First-principles data

triclinic C26H20N4O18Tb2 in #2, (001) facet, top layer O (out of HO), then HN (out of H2N), H (out of H2N), C, C, H (out of HO) and C, from the bulk band edges by HSE06 hybrid DFT (remark: 4f levels left out) → conduction band minimum below the vacuum level 3.2 eV
post-perovskite magnesium metagermanate in #63, (001) facet, top layer MgO, then O, from the bulk band edges by HSE06 hybrid DFT → conduction band minimum below the vacuum level 2.9 eV
tetragonal FeK2P2O7 in #113, (001) facet, top layer 2 K, then 2 O, from the bulk band edges by HSE06 hybrid DFT → conduction band minimum below the vacuum level -1.4 eV
monoclinic Y3LaO6 in #5, (001) facet, top layer Y, then O, from the bulk band edges by r2SCAN meta-GGA → conduction band minimum below the vacuum level 0.3 eV